r2SCAN gives La3Si2 (P4/mbm, No. 127) a bulk modulus of 58 GPa.

G0W0 from r²SCAN gives LiGeSbTe3 (P3m1, No. 156) a computed excess of the least direct gap over the band gap by G0W0, before the exciton of 0.07 eV.

r2SCAN predicts that Zr5ZnSn3(11-20) surface (P6_3/mcm, No. 193) has a surface energy of 1.7 J/m².

r2SCAN predicts that ScAuGe(10-11) surface (P6_3mc, No. 186) has a surface energy of 1.4 J/m².

r2SCAN gives Ti4C3N(01-18) surface (R-3m, No. 166) a surface energy of 1.7 J/m².

r2SCAN predicts that CuInSiS4 (I-4, No. 82) has a density of 3.65 g/cm³, an energy above competing phases of -8 meV/atom and a cohesive energy of 3.94 eV/atom.

diffusion Monte Carlo on cohesion (with LDA's fixed nodes) gives Ca2(O2)F2 (C2/m) a cohesive energy by diffusion Monte Carlo of 4.97 eV per atom.

r²SCAN+rVV10 gives the (010) surface of Ca2C3 (C2/m) a surface energy of 0.8 J/m².

the RPA on the bulk modulus (on r²SCAN's orbitals) gives TiGeSb (P4/nmm, No. 129) a bulk modulus by the RPA of 109 GPa.

r²SCAN+U gives Fe7Ti5O18 (P1, No. 1) a shear modulus of 71 GPa and a Young's modulus of 189 GPa.

PBEsol predicts that HfZrC (Imma, No. 74) has a density of 9.45 g/cm³, an energy above competing phases of 6 meV/atom and a states at Fermi level of 0.29 per eV per atom.

HSE06 gives Sr2SeCl2 (P-3m1, No. 164) a computed band gap of 4.5 eV.

r²SCAN+rVV10 gives Ac2MnO5 (Pnma, No. 62) a net moment of 0.0 μB per atom.

r2SCAN gives Ba3Ga(BO3)3 (R-3, No. 148) a shear modulus of 46 GPa and a Young's modulus of 120 GPa.

r2SCAN gives BiAl(BO3)2(10-14) surface (R-3, No. 148) a surface energy of 0.6 J/m².

PBEsol+DMFT at 600 K predicts that ZnV3O8 (Iba2, No. 45) has a magnetic ions' share of the states at the poorer edge of the gap by DMFT, taken as 0 if there is no gap or a wide band sets it of 23 %.